First-principles data

Crystal	Symmetry	Theory	Result
KNaNdNbO5	P4/nmm, tetragonal	DFT (r2SCAN)	average Bader volume of K 20.1 Å³; average Bader volume of Na 8.1 Å³; average Bader volume of Nd 16.1 Å³; average Bader volume of Nb 10.3 Å³; average Bader volume of O 16.2 Å³
Sr2AgIn2	C2/m	DFT (r2SCAN)	real dielectric function ε1(633 nm) -5.0; dielectric loss factor ε″ at 633 nm wavelength 14
Na2Mg(SeO4)2·2H2O	P-1, triclinic	DFT (r2SCAN)	electron effective mass along a direction 14° from [1−1−1] 0.54 m₀; electron effective mass along a direction 10° from [01−1] 0.56 m₀; electron effective mass along a direction 15° from [111] 0.58 m₀
Rb2Pt2Cd	R-3m	r2SCAN+rVV10	imaginary part of the dielectric constant due to interband transitions at 0.5 eV 14; imaginary part of the dielectric constant due to interband transitions at 0.75 eV 5.3; imaginary part of the dielectric constant due to interband transitions at 1 eV 4.9; imaginary part of the dielectric constant due to interband transitions at 1.25 eV 6.8; imaginary part of the dielectric constant due to interband transitions at 1.5 eV 7.0; imaginary part of the dielectric constant due to interband transitions at 2 eV 4.2